Calculated properties

Hf3RhMn2Al3 in P-62m was studied in MACE-MPA-0 (machine-learned potential) (remark: doubtful: it relaxed to a cell whose proportions differ from the given one's by over 8%), where its G_VRH equals 49.60 GPa, its Young's modulus (Voigt–Reuss–Hill average) equals 130.0 GPa, its C11 equals 190.7 GPa, its C12 equals 83.15 GPa, its C13 equals 98.84 GPa and its C33 equals 116.5 GPa.
Within HSE12s, Mg₃BN₃ in P4/mmm is found to have a theoretical E_g (direct) of 1.625 eV and a 50th-percentile optical transition energy of 9.312 eV.